r²SCAN+rVV10 run on CO2/a-SiO2 with 4.1 surface OH groups per nm², coverage 0.69 per nm², intact (remark: one small patch, and a learned potential made the glass; the surface is metastable, as it has a lower form; at best metastable, as a reacted form is lower in r2SCAN+rVV10) finished: surface distortion energy = 0.01 eV, adsorbate deformation energy = 0.00 eV, interaction energy of adsorbate and substrate frozen in their adsorbed geometries = -0.41 eV, dispersion component of the adsorption energy from the nonlocal correlation functional = -0.15 eV, ΔZPE of adsorption = 0.02 eV, maximum harmonic frequency of the adsorbate = 2419 cm-1
r²SCAN+rVV10 run on pyridine adsorbed on bare TiN(100), coverage 0.86 per nm², intact finished: surface distortion energy = 1.18 eV, adsorbate deformation energy = 1.52 eV, interaction energy of adsorbate and substrate frozen in their adsorbed geometries = -4.04 eV, dispersion component of the adsorption energy from the nonlocal correlation functional = -0.54 eV
r²SCAN+rVV10 run on trisilylamine adsorbed on fluorinated α-Al2O3(0001), with 15.3 bridging F per nm², coverage 0.73 per nm², intact finished: surface distortion energy = 0.00 eV, adsorbate deformation energy = 0.03 eV, interaction energy of adsorbate and substrate frozen in their adsorbed geometries = -0.42 eV, dispersion component of the adsorption energy from the nonlocal correlation functional = -0.32 eV
r²SCAN+rVV10 run on CH2 adsorbed on bare anatase TiO2(101), coverage 0.86 per nm², intact finished: surface distortion energy = 0.89 eV, adsorbate deformation energy = 0.13 eV, interaction energy of adsorbate and substrate frozen in their adsorbed geometries = -3.95 eV, dispersion component of the adsorption energy from the nonlocal correlation functional = -0.13 eV, ΔZPE of adsorption = 0.26 eV, maximum harmonic frequency of the adsorbate = 3150 cm-1
r²SCAN+rVV10 run on CH2F2 on the bare RuAl(110) surface, coverage 1.00 per nm², intact finished: surface distortion energy = 0.01 eV, adsorbate deformation energy = 0.01 eV, interaction energy of adsorbate and substrate frozen in their adsorbed geometries = -0.36 eV, dispersion component of the adsorption energy from the nonlocal correlation functional = -0.18 eV, ΔZPE of adsorption = 0.02 eV, maximum harmonic frequency of the adsorbate = 3122 cm-1
r²SCAN+rVV10 run on pyridine adsorbed on Si0.5Ge0.5(100)-(2×1), with one Cl on each dimer atom, coverage 0.82 per nm², intact (remark: one random arrangement of the alloy; a bond of the surface opens) finished: surface distortion energy = 1.75 eV, adsorbate deformation energy = 0.06 eV, interaction energy of adsorbate and substrate frozen in their adsorbed geometries = -2.40 eV, dispersion component of the adsorption energy from the nonlocal correlation functional = -0.46 eV
r²SCAN+rVV10 run on RuCpEt(CO)2 adsorbed on Ru(0001), with a quarter layer of O in hcp hollows (2×2), coverage 0.99 per nm², intact (remark: at best metastable, as a reacted form is lower in r2SCAN+rVV10) finished: surface distortion energy = 0.57 eV, adsorbate deformation energy = 2.53 eV, interaction energy of adsorbate and substrate frozen in their adsorbed geometries = -5.84 eV, dispersion component of the adsorption energy from the nonlocal correlation functional = -1.18 eV
r²SCAN+rVV10 run on BF3 adsorbed on 4H-SiC(0001), with one OH on each top Si atom, coverage 1.02 per nm², intact (remark: an idealized termination) finished: surface distortion energy = 0.54 eV, adsorbate deformation energy = 1.16 eV, interaction energy of adsorbate and substrate frozen in their adsorbed geometries = -2.26 eV, dispersion component of the adsorption energy from the nonlocal correlation functional = -0.22 eV, ΔZPE of adsorption = 0.03 eV, maximum harmonic frequency of the adsorbate = 1254 cm-1
r²SCAN+rVV10 run on iPrOH adsorbed on bare Rh(111), coverage 1.01 per nm², intact finished: surface distortion energy = 0.03 eV, adsorbate deformation energy = 0.04 eV, interaction energy of adsorbate and substrate frozen in their adsorbed geometries = -1.09 eV, dispersion component of the adsorption energy from the nonlocal correlation functional = -0.39 eV
r²SCAN+rVV10 run on Si(OEt)4 adsorbed on Si(100)-(2×1), with one NH2 and one H on each dimer, and every NH2 on the same side of the row, coverage 0.85 per nm², intact finished: surface distortion energy = 0.03 eV, adsorbate deformation energy = 0.05 eV, interaction energy of adsorbate and substrate frozen in their adsorbed geometries = -0.80 eV, dispersion component of the adsorption energy from the nonlocal correlation functional = -0.45 eV
r²SCAN+rVV10 run on hydroxylated monoclinic HfO2(001) (7.6 bridging OH per nm²) with adsorbed O3, coverage 0.95 per nm², intact finished: surface distortion energy = 0.15 eV, adsorbate deformation energy = 0.14 eV, interaction energy of adsorbate and substrate frozen in their adsorbed geometries = -1.01 eV, dispersion component of the adsorption energy from the nonlocal correlation functional = -0.18 eV, ΔZPE of adsorption = 0.02 eV, maximum harmonic frequency of the adsorbate = 1193 cm-1
r²SCAN+rVV10 run on HfCl4 on hydroxylated m-ZrO2(-111) (2.3 terminal OH, 2.3 bridging OH, 2.3 H2O per nm²), coverage 0.75 per nm², intact (remark: a bond of the surface opens) finished: surface distortion energy = 2.02 eV, adsorbate deformation energy = 2.04 eV, interaction energy of adsorbate and substrate frozen in their adsorbed geometries = -6.97 eV, dispersion component of the adsorption energy from the nonlocal correlation functional = -0.65 eV, ΔZPE of adsorption = 0.03 eV, maximum harmonic frequency of the adsorbate = 340 cm-1
r²SCAN+rVV10 run on SiH4 adsorbed on bare β-Ga2O3(010), coverage 0.73 per nm², intact (remark: partly dissociated, with a bond stretched by over 18%; the surface is metastable, as it has a lower form; at best metastable, as a reacted form is lower in r2SCAN+rVV10) finished: surface distortion energy = 1.52 eV, adsorbate deformation energy = 2.87 eV, interaction energy of adsorbate and substrate frozen in their adsorbed geometries = -5.93 eV, dispersion component of the adsorption energy from the nonlocal correlation functional = -0.24 eV, ΔZPE of adsorption = 0.09 eV, maximum harmonic frequency of the adsorbate = 2127 cm-1
r²SCAN+rVV10 run on trisilylamine adsorbed on hydroxylated bixbyite Y2O3(111), with 3.1 bridging OH per nm², coverage 0.52 per nm², intact finished: surface distortion energy = 0.86 eV, adsorbate deformation energy = 2.96 eV, interaction energy of adsorbate and substrate frozen in their adsorbed geometries = -5.79 eV, dispersion component of the adsorption energy from the nonlocal correlation functional = -0.51 eV
r²SCAN+rVV10 run on Hf(OEt)4 adsorbed on Mo(110), with half a layer of O in threefold hollows (2×1), coverage 0.55 per nm², intact finished: surface distortion energy = 0.78 eV, adsorbate deformation energy = 1.67 eV, interaction energy of adsorbate and substrate frozen in their adsorbed geometries = -5.63 eV, dispersion component of the adsorption energy from the nonlocal correlation functional = -1.20 eV
r²SCAN+rVV10 run on CoCp(CO)2 adsorbed on amorphous Si3N4 with 4.3 NH2 and 4.3 NH per nm², coverage 0.86 per nm², intact (remark: one small patch, and a learned potential made the glass; the surface is metastable, as it has a lower form) finished: surface distortion energy = 0.00 eV, adsorbate deformation energy = 0.01 eV, interaction energy of adsorbate and substrate frozen in their adsorbed geometries = -0.74 eV, dispersion component of the adsorption energy from the nonlocal correlation functional = -0.45 eV